PBEsol run on MgCdSe2 in R3m, (11-20) surface plane, 4.3 Å film finished: nearest-neighbor distance averaged over all atoms = 2.522 Å, slab thickness d between the centres of the outermost atoms = 2.604 Å, minimum distance between any two atoms = 2.500 Å
PBEsol run on In2Al3As5 in R3m, (11-20) surface plane, 6.2 Å film finished: nearest-neighbor distance averaged over all atoms = 2.483 Å, slab thickness d between the centres of the outermost atoms = 4.849 Å, minimum distance between any two atoms = 2.428 Å
PBE run on WZrSi2 in Pmc21, (010) surface plane, 5.0 Å film finished: nearest-neighbor distance averaged over all atoms = 2.528 Å, slab thickness d between the centres of the outermost atoms = 4.334 Å, minimum distance between any two atoms = 2.410 Å
PBE+D3(BJ) run on alpha-silver(II) fluoride in Pbca, freestanding sheet, 1 layer finished: nearest-neighbor distance averaged over all atoms = 2.101 Å, thickness between the outermost atoms = 1.836 Å, cell length a = 3.950 Å, unit-cell edge length b = 5.981 Å
PBE run on rock-salt tin telluride, (110) surface plane, 6.8 Å film finished: nearest-neighbor distance averaged over all atoms = 3.117 Å, slab thickness d between the centres of the outermost atoms = 4.349 Å, minimum distance between any two atoms = 3.092 Å
PBEsol run on TiNbGe4 in F222, (110) surface plane, 6.5 Å film finished: nearest-neighbor distance averaged over all atoms = 2.523 Å, slab thickness d between the centres of the outermost atoms = 6.135 Å, minimum distance between any two atoms = 2.471 Å
PBEsol run on GeSiO4 in P21, (001) surface plane, 7.0 Å film finished: nearest-neighbor distance averaged over all atoms = 1.627 Å, slab thickness d between the centres of the outermost atoms = 6.553 Å, minimum distance between any two atoms = 1.621 Å
PBE run on L12 AuAg3, (111) surface plane, 4.8 Å film finished: nearest-neighbor distance averaged over all atoms = 2.931 Å, slab thickness d between the centres of the outermost atoms = 2.482 Å, minimum distance between any two atoms = 2.930 Å
r²SCAN run on NaNCO in R3m, (11-20) surface plane, 8.6 Å film finished: nearest-neighbor distance averaged over all atoms = 1.487 Å, slab thickness d between the centres of the outermost atoms = 7.315 Å, minimum distance between any two atoms = 1.185 Å
PBEsol run on CrPd3Co2O6 in C2/m, (010) surface, 8.5 Å film finished: nearest-neighbor distance averaged over all atoms = 1.897 Å, slab thickness d between the centres of the outermost atoms = 7.098 Å, minimum distance between any two atoms = 1.818 Å
PBEsol run on AuLiTe4 in P2/c, (010) surface plane, 8.8 Å film finished: nearest-neighbor distance averaged over all atoms = 2.676 Å, slab thickness d between the centres of the outermost atoms = 7.804 Å, minimum distance between any two atoms = 2.652 Å
PBEsol run on Be2Mn in P63/mmc, (10-10) surface plane, 3.6 Å film (remark: doubtful) finished: nearest-neighbor distance averaged over all atoms = 2.043 Å, slab thickness d between the centres of the outermost atoms = 2.448 Å, minimum distance between any two atoms = 1.987 Å
PBE+D3(BJ) run on zirconium ditelluride in P-3m1, freestanding sheet, 4 layers finished: nearest-neighbor distance averaged over all atoms = 2.889 Å, thickness between the outermost atoms = 23.39 Å, average interlayer spacing = 6.575 Å
PBEsol run on platinum disulfide in Pnnm, (001) surface plane, 7.4 Å film finished: nearest-neighbor distance averaged over all atoms = 2.142 Å, slab thickness d between the centres of the outermost atoms = 5.900 Å, minimum distance between any two atoms = 2.111 Å
PBE+D3(BJ) run on TiMo3Te8 in Pm, sheet, 1 layer finished: nearest-neighbor distance averaged over all atoms = 2.731 Å, thickness between the outermost atoms = 10.68 Å, cell length a = 3.396 Å, unit-cell edge length b = 6.436 Å
PBE run on Si2CGe in Pmn21, (100) surface plane, 5.2 Å film finished: nearest-neighbor distance averaged over all atoms = 2.011 Å, slab thickness d between the centres of the outermost atoms = 4.743 Å, minimum distance between any two atoms = 1.828 Å
PBEsol run on alpha-tungsten trioxide in P4/ncc, (100) surface plane, 7.9 Å film finished: nearest-neighbor distance averaged over all atoms = 1.784 Å, slab thickness d between the centres of the outermost atoms = 7.993 Å, minimum distance between any two atoms = 1.713 Å
PBE run on potassium chloride, (110)-oriented film, about 11 Å thick, with Na for the outermost K finished: nearest-neighbor distance averaged over all atoms = 2.953 Å, thickness between the outermost atoms = 8.654 Å, distance from a substituted site to the nearest host atom in the film = 2.786 Å
PBE run on scandium oxide in R-3c, (0001) surface plane, 4.8 Å film finished: nearest-neighbor distance averaged over all atoms = 1.955 Å, slab thickness d between the centres of the outermost atoms = 3.419 Å, minimum distance between any two atoms = 1.916 Å
LDA run on HfZrNi2Sn2 in R3m, (11-20) surface plane, 4.2 Å film finished: nearest-neighbor distance averaged over all atoms = 2.438 Å, slab thickness d between the centres of the outermost atoms = 2.474 Å, minimum distance between any two atoms = 2.334 Å
PBEsol run on wurtzite AlP in P63mc, (11-20) surface, 5.8 Å film finished: nearest-neighbor distance averaged over all atoms = 2.332 Å, slab thickness d between the centres of the outermost atoms = 4.215 Å, minimum distance between any two atoms = 2.306 Å
PBEsol run on rhombohedral bismuth, (0001) surface plane, 11.6 Å film finished: nearest-neighbor distance averaged over all atoms = 3.067 Å, slab thickness d between the centres of the outermost atoms = 9.472 Å, minimum distance between any two atoms = 3.065 Å
PBEsol run on quartz (silica) in P3221, (0001) surface plane, 16.3 Å film finished: nearest-neighbor distance averaged over all atoms = 1.604 Å, slab thickness d between the centres of the outermost atoms = 15.43 Å, minimum distance between any two atoms = 1.519 Å
PBE+D3(BJ) run on Al2TeSe in R3m, sheet, 4 layers finished: nearest-neighbor distance averaged over all atoms = 2.549 Å, thickness between the outermost atoms = 29.91 Å, average interlayer spacing = 8.297 Å